Simulation summary

compound; case; method; remark; result
bare TiN(100) surface; "reaction HfCl4 → HfCl3* + Cl* at a full inhibitor layer of ethanol (bound by EtOH → C2H5O* + ½ H2; 6.7 per nm²), 1.78 nm² slab cell, gas phase at 10 Pa"; transition-state theory on r2SCAN+rVV10; "not checked against measurements; from a constrained structure, not a true saddle; the top is only an upper limit; the top may be a constrained point on the way into the layer; with estimated vibrations"; "log10 of the prefactor of the reaction from the adsorbed state in s⁻¹ (250 °C) 11.6; log10 of the rate constant of the reaction from the adsorbed state in s⁻¹ (250 °C) 2.7; log10 of the reverse rate constant in s⁻¹ (250 °C) -3.4; log10 of the reaction probability per collision (250 °C) -11.2"
Si(100)-(2×1), with one H on each dimer atom; "reaction Hf(MeCp)2Me(OMe) → Hf(MeCp)2(OMe)* + Me* (opening one of the surface's Si-Si bonds; Hf(MeCp)2Me(OMe) = methoxo(methyl)bis(methylcyclopentadienyl)hafnium), 1.18 nm² cell, gas at 10 Pa"; transition-state theory on r2SCAN+rVV10; "this method missed its lab check on sticking probabilities; from a constrained structure, not a true saddle; with estimated vibrations"; "log10 of the prefactor of the reaction from the adsorbed state in s⁻¹ (250 °C) 11.3; log10 of the rate constant of the reaction from the adsorbed state in s⁻¹ (250 °C) -2.2"
clean c-TaN(100), distorted; "reaction hexyne → C6H10* (in which its C bonds to the surface's N; hexyne = 3-hexyne), 1.54 nm² slab cell, gas phase at 10 Pa"; transition-state theory on r2SCAN+rVV10; "this method missed its lab check on sticking probabilities; a structure isn't fully relaxed; the ideal slab's distortion is peculiar to this cell; with estimated vibrations"; "log10 of the prefactor of the reaction from the adsorbed state in s⁻¹ (250 °C) 12.0; log10 of the rate constant of the reaction from the adsorbed state in s⁻¹ (250 °C) -0.6"
OCH₃-covered SiO₂(101) in the α-cristobalite phase with an areal density of 4.9 OCH₃/nm²; reaction HfCl4 → HfCl3* + Cl* (opening one of the surface's Si-O bonds), 1.63 nm² slab cell, gas phase at 10 Pa; transition-state theory on r2SCAN+rVV10; "this method missed its lab check on sticking probabilities; a higher saddle may lie on the way; with estimated vibrations"; "log10 of the prefactor of the reaction from the adsorbed state in s⁻¹ (250 °C) 11.3; log10 of the rate constant of the reaction from the adsorbed state in s⁻¹ (250 °C) -5.4"
clean (111) facet of Cu; reaction Ir(MeCp)(chd) → Ir(MeCp)* + chd* (Ir(MeCp)(chd) = (1,3-cyclohexadiene)(methylcyclopentadienyl)iridium), 0.88 nm² slab cell, gas phase at 10 Pa; transition-state theory on r2SCAN+rVV10; "this method missed its lab check on sticking probabilities; with estimated vibrations"; "log10 of the prefactor of the reaction from the adsorbed state in s⁻¹ (250 °C) 12.8; log10 of the rate constant of the reaction from the adsorbed state in s⁻¹ (250 °C) 3.4"
bare Ru(0001); "reaction Si(OH)(OtBu)3 → Si(OH)(OtBu)2* + OtBu* (Si(OH)(OtBu)3 = tris(tert-butoxy)(hydroxy)silane) at a full inhibitor layer of butanethiol (bound by BuSH → C4H9S* + ½ H2; 5.7 per nm²), less one molecule per cell,, 1.57 nm² cell, gas at 10 Pa"; transition-state theory on r2SCAN+rVV10; "not checked against measurements; from a constrained structure, not a true saddle; with estimated vibrations"; "log10 of the prefactor of the reaction from the adsorbed state in s⁻¹ (250 °C) 11.7; log10 of the rate constant of the reaction from the adsorbed state in s⁻¹ (250 °C) -58.7"
clean (110) facet of Mo; "reaction [C5H14NSi]* + InCp → C5H5* + [C5H14NSi]In* (InCp = (cyclopentadienyl)indium) at a full inhibitor layer of (dimethylamino)trimethylsilane (bound by SiMe3(NMe2) → SiC5H14N* + ½ H2; 2.0 per nm²), 1.54 nm² slab cell, gas phase at 10 Pa"; transition-state theory on r2SCAN+rVV10; "not checked against measurements; from a constrained structure, not a true saddle; with estimated vibrations"; "log10 of the prefactor of the reaction from the adsorbed state in s⁻¹ (250 °C) 11.7; log10 of the rate constant of the reaction from the adsorbed state in s⁻¹ (250 °C) 5.0"
bare W(110); "reaction Hf(NMe2)4 → C8H23HfN4* + H* (by C-H scission; Hf(NMe2)4 = tetrakis(dimethylamido)hafnium) at a full inhibitor layer of butyltrihydroxysilane (bound by Si(nBu)(OH)3 → SiC4H11O3* + ½ H2; 5.4 per nm²), less one molecule per cell,, 1.48 nm² cell, gas at 10 Pa"; transition-state theory on r2SCAN+rVV10; "not checked against measurements; from a constrained structure, not a true saddle; the reference layer relaxed to a lower form; with estimated vibrations"; "log10 of the prefactor of the reaction from the adsorbed state in s⁻¹ (250 °C) 8.5; log10 of the rate constant of the reaction from the adsorbed state in s⁻¹ (250 °C) -36.5"
wurtzite CoO(0001) with 5.7 bridging OH per nm² (a model of cobalt's native oxide); "reaction Ru(tmm)(CO)3 → Ru(tmm)(CO)2* + CO (Ru(tmm)(CO)3 = tricarbonyl(trimethylenemethane)ruthenium) at a full inhibitor layer of aniline (bound by aniline + OH* → C6H6N* + H2O; 3.6 per nm²), less one molecule per cell,, 1.40 nm² cell, gas at 10 Pa"; transition-state theory on r2SCAN+rVV10; "not checked against measurements; from a constrained structure, not a true saddle; with estimated vibrations"; "log10 of the prefactor of the reaction from the adsorbed state in s⁻¹ (250 °C) 13.0; log10 of the rate constant of the reaction from the adsorbed state in s⁻¹ (250 °C) -0.4"
amorphous HfO2 with 6.7 OH per nm²; "reaction O-H* + Hf(NMe2)4 → O-Hf(NMe2)3* + HNMe2 (Hf(NMe2)4 = tetrakis(dimethylamido)hafnium) at a full inhibitor layer of 1-octanethiol (bound by OctSH + OH* → C8H17S* + H2O; 4.2 per nm²), 1.19 nm² cell, gas at 10 Pa"; transition-state theory on r2SCAN+rVV10; "not checked against measurements; from a constrained structure, not a true saddle; one patch of a glass that a learned potential made; with estimated vibrations"; "log10 of the prefactor of the reaction from the adsorbed state in s⁻¹ (250 °C) 9.9; log10 of the rate constant of the reaction from the adsorbed state in s⁻¹ (250 °C) -37.3"
clean (0001) facet of Co; reaction Hf(MeCp)2Me2 → Hf(MeCp)Me2* + MeCp* (Hf(MeCp)2Me2 = dimethylbis(methylcyclopentadienyl)hafnium), 1.47 nm² slab cell, gas phase at 10 Pa; transition-state theory on r2SCAN+rVV10; "this method missed its lab check on sticking probabilities; from a constrained structure, not a true saddle; with estimated vibrations"; "log10 of the prefactor of the reaction from the adsorbed state in s⁻¹ (250 °C) 13.3; log10 of the rate constant of the reaction from the adsorbed state in s⁻¹ (250 °C) 1.4"
amorphous Si₃N₄ surface with 4.3 NH₂ nm⁻² and 4.3 NH nm⁻²; "reaction N-[C6H12BO2]* + HfCl4 → N-HfCl3* + [C6H12BO2]Cl at a full inhibitor layer of pinacolborane (bound by HBpin + H* → BC6H12O2* + H2; 1.7 per nm²), less one molecule per cell,, 1.16 nm² slab cell, gas phase at 10 Pa"; transition-state theory on r2SCAN+rVV10; "not checked against measurements; its edge-sharing tetrahedra may be unusually reactive; one patch of a glass that a learned potential made; the slab has a lower form; with estimated vibrations"; "log10 of the prefactor of the reaction from the adsorbed state in s⁻¹ (250 °C) 13.1; log10 of the rate constant of the reaction from the adsorbed state in s⁻¹ (250 °C) -10.1"
amorphous TiO₂ with adsorbed O-Mo(PhEt)(PhEt·H)* (OH density 4.1 per nm²) from the addition of bis(ethylbenzene)molybdenum to O-H* with no gas-phase byproduct; reaction Mo(PhEt)(PhEt·H)* + H2 → MoH(PhEt)(PhEt·H)* + H* (with that H on an atom that held the fragment), 1.46 nm² slab cell, gas phase at 10 Pa; transition-state theory on r2SCAN+rVV10; "not checked against measurements; a lower path may exist; one patch of a glass that a learned potential made; the precursor's own reaction is doubtful; with estimated vibrations"; "log10 of the prefactor of the reaction from the adsorbed state in s⁻¹ (250 °C) 10.7; log10 of the rate constant of the reaction from the adsorbed state in s⁻¹ (250 °C) -1.5"
OH-terminated amorphous Al₂O₃ (7.2 OH nm⁻²); reaction SiH2Cl2 → SiH2Cl* + Cl* (with one of the surface's OH pulled off it and onto the Si, so that the unit has no bond to the surface), 1.11 nm² slab cell, gas phase at 10 Pa; transition-state theory on r2SCAN+rVV10; "this method missed its lab check on sticking probabilities; a higher saddle may lie on the way; includes a surface proton's move; one patch of a glass that a learned potential made; other bonds change too; the slab has a lower form; with estimated vibrations"; log10 of the prefactor of the reaction from the adsorbed state in s⁻¹ (250 °C) 12.7
bare CoSi2(111), ending in a Si-Co-Si trilayer; "reaction Hf(NMe2)4 → C8H23HfN4* + H* (by C-H scission; Hf(NMe2)4 = tetrakis(dimethylamido)hafnium), 1.10 nm² cell, gas at 10 Pa"; transition-state theory on r2SCAN+rVV10; this method missed its lab check on sticking probabilities; "log10 of the prefactor of the reaction from the adsorbed state in s⁻¹ (250 °C) 12.2; log10 of the reverse rate constant in s⁻¹ (250 °C) 9.6"
Si₀.₅Ge₀.₅(100)-(2×1):H (1 H per dimer atom); reaction Si-H* + Si3H8 → Si-SiH(SiH3)2* + H2, 1.22 nm² slab cell, gas phase at 10 Pa; transition-state theory on r2SCAN+rVV10; "this method missed its lab check on sticking probabilities; one random arrangement of the alloy; with estimated vibrations"; "log10 of the prefactor of the reaction from the adsorbed state in s⁻¹ (250 °C) 13.0; log10 of the rate constant of the reaction from the adsorbed state in s⁻¹ (250 °C) -7.8"